First-principles data

We ran r²SCAN on V4ZnInC2 (P-6m2) and found that its per-atom electron population of the occupied V(3d) states is 3.9, its V 3d-band center vs. E$_{F}$ (occupied states) is -2.46 eV, its per-atom electron population of the occupied Zn(3d) states is 9.9, its Zn 3d-band center vs. E$_{F}$ (occupied states) is -6.99 eV, its per-atom electron population of the occupied In(5s) states is 1.1 and its In 5s-band center vs. E$_{F}$ (occupied states) is -6.31 eV.